We ran PBE+D3(BJ) on cubic Sr₄TeS₃ (Pm-3m) (remark: doubtful: it includes the strain energy of another functional's geometry) and found that its mixing energy relative to SrS and SrTe in the Fm-3m structure is 75.15 meV atom⁻¹.